Simulation summary

- Ag1 Al1 Cu2 Ni12 [No. 2], ε_biax = +1.5% in the (010) plane: EAM (force field) E_strain 2.868 meV/atom, average in-plane stress (σ_xx + σ_yy)/2 (tensile > 0) 2.477 GPa